First-principles data

| formula | space group | method | energy of formation [eV/atom] |
|---|---|---|---|
| Nb₂W₂CN | I4̄m2 | SevenNet-l3i5 (machine-learned potential) | -0.37 |
| InGa₂BPN₃ | Cm | PBEsol | -0.18 |
| Zn4GaAl | Pmmm | PET-OMat-S (machine-learned potential) | 0.03 |
| Cd₄LaY | F4̄3m | PET-OMAD-S (machine-learned potential) | -0.33 |